Calculated properties

| crystal | space group | theory | result |
|---|---|---|---|
| rhombohedral Pb4CdF10 | R-3m | r2SCAN + SOC | magnitude of the valence-band spin splitting 0.00 meV; α (VB spin splitting) 0.00 eV Å; conduction band spin-splitting energy 0.00 meV; spin-splitting strength α in the conduction band 0.00 eV Å |
| monoclinic Li2PbHgF8 | C2/m | r2SCAN + SOC | magnitude of the valence-band spin splitting 0.00 meV; α (VB spin splitting) 0.00 eV Å; conduction band spin-splitting energy 0.00 meV; spin-splitting strength α in the conduction band 0.00 eV Å |
| SrHgRe2O8 | C2/m | r2SCAN + SOC | magnitude of the valence-band spin splitting 0.00 meV; α (VB spin splitting) 0.00 eV Å; conduction band spin-splitting energy 0.00 meV; spin-splitting strength α in the conduction band 0.00 eV Å |
| Fr6BaCl8 | Fm-3m | r2SCAN + SOC | magnitude of the valence-band spin splitting 0.00 meV; α (VB spin splitting) 0.00 eV Å; conduction band spin-splitting energy 0.00 meV; spin-splitting strength α in the conduction band 0.00 eV Å |
| orthorhombic CH3N5OZn | Pbcm | r2SCAN + SOC | magnitude of the valence-band spin splitting 0.00 meV; α (VB spin splitting) 0.00 eV Å; conduction band spin-splitting energy 0.00 meV; spin-splitting strength α in the conduction band 0.00 eV Å |
| KPbLaBr6 | P-31c | r2SCAN + SOC | magnitude of the valence-band spin splitting 0.00 meV; α (VB spin splitting) 0.00 eV Å; conduction band spin-splitting energy 0.00 meV; spin-splitting strength α in the conduction band 0.00 eV Å |
| monoclinic TiSn(PO4)2 | P21/m | r2SCAN + SOC | magnitude of the valence-band spin splitting 0.00 meV; α (VB spin splitting) 0.00 eV Å; conduction band spin-splitting energy 0.00 meV; spin-splitting strength α in the conduction band 0.00 eV Å |
| C10H17N5O5 | P21 | r2SCAN + SOC | magnitude of the valence-band spin splitting 0.00 meV; conduction band spin-splitting energy 0.00 meV |
| rhombohedral TlH3F4 | R-3c | r2SCAN + SOC | magnitude of the valence-band spin splitting 0.00 meV; α (VB spin splitting) 0.00 eV Å; conduction band spin-splitting energy 0.00 meV; spin-splitting strength α in the conduction band 0.00 eV Å |
| monoclinic PbMgI4 | C2/m | r2SCAN + SOC | magnitude of the valence-band spin splitting 0.00 meV; α (VB spin splitting) 0.00 eV Å; conduction band spin-splitting energy 0.00 meV; spin-splitting strength α in the conduction band 0.00 eV Å |
| monoclinic C11H14N2O | C2/c | r2SCAN + SOC | magnitude of the valence-band spin splitting 0.00 meV; α (VB spin splitting) 0.00 eV Å; conduction band spin-splitting energy 0.00 meV; spin-splitting strength α in the conduction band 0.00 eV Å |
| triclinic TlHg2InBr4 | P1 | r2SCAN + SOC | magnitude of the valence-band spin splitting 6 meV; α (VB spin splitting) 0.12 eV Å; conduction band spin-splitting energy 72 meV |
| AgInHfTe3 | Cmcm | r2SCAN + SOC | magnitude of the valence-band spin splitting 0.00 meV; α (VB spin splitting) 0.00 eV Å; conduction band spin-splitting energy 0.00 meV; spin-splitting strength α in the conduction band 0.00 eV Å |
| Ca5GeBi2 | Pnma | r2SCAN + SOC | magnitude of the valence-band spin splitting 0.00 meV; α (VB spin splitting) 0.00 eV Å; conduction band spin-splitting energy 0.00 meV; spin-splitting strength α in the conduction band 0.00 eV Å |
| SrHfTe3 | C2/m | r2SCAN + SOC | magnitude of the valence-band spin splitting 0.00 meV; α (VB spin splitting) 0.00 eV Å; conduction band spin-splitting energy 0.00 meV; spin-splitting strength α in the conduction band 0.00 eV Å |
| trigonal TlGeIO6 | P312 | r2SCAN + SOC | magnitude of the valence-band spin splitting 1 meV; conduction band spin-splitting energy 0.00 meV |
| monoclinic RbSnPS4 | P21/m | r2SCAN + SOC | magnitude of the valence-band spin splitting 0.00 meV; α (VB spin splitting) 0.00 eV Å; conduction band spin-splitting energy 0.00 meV; spin-splitting strength α in the conduction band 0.00 eV Å |
| C11H21N3 | Cc | r2SCAN + SOC | magnitude of the valence-band spin splitting 0.00 meV; conduction band spin-splitting energy 0.00 meV |
| C13H10O3S4 | P-1 | r2SCAN + SOC | magnitude of the valence-band spin splitting 0.00 meV; α (VB spin splitting) 0.00 eV Å; conduction band spin-splitting energy 0.00 meV; spin-splitting strength α in the conduction band 0.00 eV Å |
| monoclinic TaTcS4 | Pm | r2SCAN + SOC | magnitude of the valence-band spin splitting 0.00 meV; α (VB spin splitting) 0.10 eV Å; conduction band spin-splitting energy 32 meV; spin-splitting strength α in the conduction band 0.12 eV Å |
| orthorhombic BaSrP2O7 | Pnma | r2SCAN + SOC | magnitude of the valence-band spin splitting 0.00 meV; α (VB spin splitting) 0.00 eV Å; conduction band spin-splitting energy 0.00 meV; spin-splitting strength α in the conduction band 0.00 eV Å |
| triclinic CdV2O2F8 | P-1 | r2SCAN + SOC | magnitude of the valence-band spin splitting 0.00 meV; α (VB spin splitting) 0.00 eV Å; conduction band spin-splitting energy 0.00 meV; spin-splitting strength α in the conduction band 0.00 eV Å |
| triclinic C20H18O8 | P-1 | r2SCAN + SOC | magnitude of the valence-band spin splitting 0.00 meV; α (VB spin splitting) 0.00 eV Å; conduction band spin-splitting energy 0.00 meV; spin-splitting strength α in the conduction band 0.00 eV Å |
| LaAgTe2 | P21/c | r2SCAN + SOC | magnitude of the valence-band spin splitting 0.00 meV; α (VB spin splitting) 0.00 eV Å; conduction band spin-splitting energy 0.00 meV; spin-splitting strength α in the conduction band 0.00 eV Å |